DFT results

trigonal Al$_3$GaIn$_2$As$_6$ (No. 157), neutral interstitial H atom, 36-atom cell, from the pure elements
functional: optB88-vdW
remark: doubtful: it includes the strain energy of another functional's geometry
formation energy E$_f$: 1.91 eV